Simulation summary

amorphous Ga-Zn-O with Ga:Zn = 1:1, O atom (bonded to 2 Ga and 1 Zn; 3.75 Å from the defect) at interstitial H (charge -1; as H on metal; nearest metals Zn at 1.6 Å, Zn at 1.8 Å, Ga at 2.8 Å, Zn at 2.9 Å and Zn at 2.9 Å) by HSE06 on r2SCAN geometries (remark: such values missed their lab check; a learned potential made the glass; usually not the lowest form at this charge) → ¹⁷O quadrupole coupling constant (C_Q) 5.61 MHz
amorphous In-Ga oxide (In:Ga = 1:5), O atom (bonded to 1 In and 2 Ga; to 3 Ga without the defect; 2.91 Å from the defect) at an O vacancy holding one H (charge -1; as H on metal; the missing O was bonded to 1 In and 2 Ga; nearest metals In at 1.9 Å, Ga at 2.0 Å, Ga at 2.8 Å, Ga at 3.5 Å and Ga at 3.6 Å) by r2SCAN (remark: such values missed their lab check; a learned potential made the glass; it may ionize in a larger cell; metals trap two of the electrons, and in HSE06 such forms are almost never as stable as charge +1) → ¹⁷O quadrupole coupling constant (C_Q) 5.17 MHz, asymmetry η_Q of the quadrupole coupling tensor 0.46
amorphous indium gallium zinc oxide with an atomic ratio of In:Ga:Zn = 3:2:1, O atom (bonded to 2 In, 1 Ga and 1 Zn; 2.85 Å from the defect) at an O vacancy (charge +2; the missing O was bonded to 1 In, 1 Ga and 1 Zn; nearest metals In at 2.2 Å, Ga at 2.5 Å, Zn at 2.7 Å, Zn at 2.7 Å and In at 3.5 Å) by r2SCAN (remark: such values missed their lab check; a learned potential made the glass) → ¹⁷O quadrupole coupling constant (C_Q) -3.98 MHz, asymmetry η_Q of the quadrupole coupling tensor 0.36
amorphous In-Ga-O with In:Ga = 2:1, O atom (bonded to 2 In and 2 Ga; to 1 In and 2 Ga without the defect; 3.30 Å from the defect) at an O vacancy with one H 2.8 Å away (charge -1; as H on metal; the missing O was bonded to 2 In and 2 Ga; the metals nearest to the vacant site are In at 1.8 Å, Ga at 1.9 Å, In at 2.2 Å, Ga at 2.5 Å and Ga at 3.6 Å) by HSE06 on r2SCAN geometries (remark: such values missed their lab check; a learned potential made the glass; metals trap two of the electrons, and in HSE06 such forms are almost never as stable as charge +1; includes a lasting rearrangement of the glass) → ¹⁷O quadrupole coupling constant (C_Q) 2.03 MHz
amorphous In-Ga-Zn oxide (In:Ga:Zn = 2:1:3), O atom (bonded to 1 In and 2 Zn at 1.92 to 2.13 Å), defect-free, quenched sample 6 by LAK on r2SCAN geometries (remark: such values missed their lab check; a learned potential made the glass) → ¹⁷O quadrupole coupling constant (C_Q) -1.47 MHz
amorphous In-Zn oxide (In:Zn = 5:1), O atom (bonded to 4 In; to 3 In without the defect; 3.26 Å from the defect) at an O vacancy (charge +2; the missing O was bonded to 3 In and 1 Zn; nearest metals Zn at 2.1 Å, In at 2.4 Å, In at 2.5 Å, In at 2.6 Å and In at 3.1 Å) by LAK on r2SCAN geometries (remark: such values missed their lab check; a learned potential made the glass) → ¹⁷O quadrupole coupling constant (C_Q) 2.89 MHz
amorphous indium gallium zinc oxide with an atomic ratio of In:Ga:Zn = 1:3:6, O atom (bonded to 1 In, 1 Ga and 2 Zn; 2.97 Å from the defect) at an O vacancy with one H 2.3 Å away (charge -1; as H on metal; the missing O was bonded to 1 Ga and 3 Zn; the metals nearest to the vacant site are Ga at 1.5 Å, Zn at 1.7 Å, Zn at 1.7 Å, Zn at 2.6 Å and In at 3.4 Å) by r2SCAN (remark: such values missed their lab check; a learned potential made the glass; metals trap two of the electrons, and in HSE06 such forms are almost never as stable as charge +1) → ¹⁷O quadrupole coupling constant (C_Q) -3.22 MHz, asymmetry η_Q of the quadrupole coupling tensor 0.84
amorphous Ga-Zn-O with Ga:Zn = 5:1, O atom (bonded to 2 Ga; to 3 Ga without the defect; 3.76 Å from the defect) at interstitial H (charge -1; as a hydroxyl; nearest metals Ga at 2.4 Å, Ga at 2.5 Å, Ga at 2.8 Å, Ga at 3.0 Å and Ga at 3.2 Å) by r2SCAN (remark: such values missed their lab check; a learned potential made the glass; metals trap two of the electrons; includes a lasting rearrangement of the glass) → ¹⁷O quadrupole coupling constant (C_Q) -5.90 MHz, asymmetry η_Q of the quadrupole coupling tensor 0.70